DFT results

[vdW-DF2] AgCu4Al2 (I4/mmm), (100) surface, 4.5 Å film: work function φ = 4.23 eV
[HSE06 hybrid DFT] orthorhombic La5IrGa2 (Pbam, #55), (010) surface, d_slab = 12.1 Å: work function φ = 2.61 eV
[HSE06 hybrid DFT] TaMoB, slab cut parallel to the (001) plane, thickness ≈ 8 Å, indices referred to the ordered cell, Ni substituted for the outermost Mo: work function φ = 4.55 eV
[r2SCAN+SOC] trigonal PdAuIn2 (P-3m1, #164), (10-10) surface, d_slab = 3.6 Å (remark: doubtful): work function φ = 4.12 eV
[r2SCAN meta-GGA] Mg6AuGa, (100) film, about 7 Å thick ({110} on the underlying tetragonal axes), with Li for the outermost Mg: work function φ = 3.27 eV
[GGA-PBEsol] PdZrAs2, slab cut parallel to the (100) plane, ≈8-Å-thick layer, indices in the ordered crystal's lattice basis: work function φ = 4.59 eV
[GGA-PBEsol] CoWP2 (P63/mmc), (11-20) surface, 6.5 Å film: work function φ = 5.04 eV
[r2SCAN meta-GGA] monoclinic CuInGa3 (P2_1/m, #11), (010) surface, d_slab = 3.9 Å: work function φ = 4.34 eV
[HSE03] Ru2PtNiAl4 (R-3m), (11-20) surface, 8.4 Å film: work function φ = 4.90 eV
[GGA-PBEsol] orthorhombic CaScHf2N4 (Imma, #74), (110) surface, d_slab = 9.1 Å: work function φ = 2.32 eV
[r2SCAN meta-GGA] orthorhombic Ca7Pd2Au2 (Imm2, #44), (010) surface, d_slab = 22.9 Å: work function φ = 3.06 eV
[r2SCAN+rVV10] Hf2Co2In (P4/mbm), (100) surface, 10.6 Å film: work function φ = 3.74 eV